Within PET-OMat-S (machine-learned potential), the point defect V$_\text{Ge}$ (q = 0) (6-fold site) in HfGe$_{2}$ (#63) (germanium-rich, 30 atoms/cell) is found to have a formation energy of 0.95 eV.

The point defect V$_\text{Pd}$ (q = 0) in full-Heusler LiPd$_{2}$Ge (32-atom host supercell, chemical potentials taken from the elemental phases) was studied in GGA-PBEsol (remark: doubtful), where its formation energy equals 0.77 eV.

Within SevenNet-0 (machine-learned potential), a neutral N vacancy (site 2 of 8) in GeSi5N8 (Pm) (28-atom cell, from the pure elements) is found to have a formation energy of 5.32 eV.

Within GGA-PBEsol, the point defect Zn$_\text{i}$ (q = 0) in ordered Mg$_{0.5}$Zn$_{0.5}$Se (#156) (36-atom host supercell, chemical potentials taken from the elemental phases) is found to have a formation energy of 2.02 eV.

The point defect As$_\text{Ge}$ (q = 0) (next to 6 Ge) in Ge$_{5}$As$_{3}$ (#221) (germanium-rich, 32 atoms/cell) was studied in PET-OMAD-S (machine-learned potential), where its formation energy equals -0.46 eV.

The point defect V$_\text{Al}$ (q = 0) (4-fold site) in ordered MgGa$_{0.5}$Al$_{1.5}$O$_{4}$ (#12) (28-atom host supercell, chemical potentials taken from the elemental phases) was studied in GGA-PBE, where its formation energy equals 11.90 eV.

The point defect V$_\text{Ti}$ (q = 0) in 1T-TiSe$_{2}$ (titanium-rich, 27 atoms/cell) was studied in PBE+D3(BJ), where its formation energy equals 5.47 eV.

The point defect Ta$_\text{W}$ (q = 0) in TaW$_{2}$C$_{3}$ (#187) (24-atom host supercell, chemical potentials taken from the elemental phases) was studied in revTPSS (remark: doubtful: it includes the strain energy of another functional's geometry), where its formation energy equals 0.01 eV.

Within PBE+D4, a neutral Ga vacancy (site 1 of 3) in In5Ga3Se5S3 (P1) (32-atom cell, from the pure elements) (remark: doubtful: it includes the strain energy of another functional's geometry) is found to have a formation energy of 2.57 eV.

Within PBE+D4, the point defect V$_\text{O}$ (q = 0) (site 3 of 4) in ordered Cd$_{0.25}$Zn$_{0.75}$O (#156) (32-atom host supercell, chemical potentials taken from the elemental phases) (remark: doubtful: it includes the strain energy of another functional's geometry) is found to have a formation energy of 3.82 eV.

The point defect V$_\text{C}$ (q = 0) (site 3 of 3) in Al$_{8}$C$_{3}$Si$_{3}$ (#1) (28-atom host supercell, chemical potentials taken from the elemental phases) was studied in PW91 (remark: doubtful: it includes the strain energy of another functional's geometry), where its formation energy equals 1.30 eV.

Within DFT-LDA, the point defect V$_\text{Si}$ (q = 0) (site 3 of 3) in ordered Sn$_{0.375}$Si$_{0.625}$ (#35) (silicon-rich, 32 atoms/cell) (remark: doubtful: it includes the strain energy of another functional's geometry) is found to have a formation energy of 1.67 eV.

Within GGA-PBE, a neutral Zr vacancy (site 1 of 2) in HfZr3O8 (Pmm2) (24-atom cell, from the pure elements) is found to have a formation energy of 16.03 eV.

Within PET-OMAD-S (machine-learned potential), the point defect V$_\text{Sn}$ (q = 0) (site 3 of 4) in Si$_{3}$GeSn$_{2}$ (#1) (24-atom host supercell, chemical potentials taken from the elemental phases) is found to have a formation energy of 1.99 eV.

The point defect V$_\text{Se}$ (q = 0) (next to 3 W) in NbWSe$_{4}$ (#187) (24-atom host supercell, chemical potentials taken from the elemental phases) was studied in PET-OMat-S (machine-learned potential) (remark: doubtful: it includes the strain energy of another functional's geometry), where its formation energy equals 3.52 eV.

Within rVV10, the point defect S$_\text{i}$ (q = 0) in TaWSSe$_{3}$ (#156) (24-atom host supercell, chemical potentials taken from the elemental phases) is found to have a formation energy of 1.84 eV.